{"formula": "(SH + H)/Ge(100)-(2×1) (one pair per dimer, all SH on one side of the row)", "case": "surface Ge atom (bonded to S and 3 Ge; 2.1 Å below the surface's top heavy atom; one of 4 alike)", "xc": "HSE06 ΔSCF on r2SCAN+rVV10 geometries", "remark": "its lab check passed, but had no case like this; a 3p hole stands in for the 3d one", "core-level Ge 3d5/2 binding energy (from the vacuum level, calibrated to one measured line) [eV]": 34.61, "core-level Ge 3d5/2 binding-energy shift (relative to the substrate's own line) [eV]": 0.36}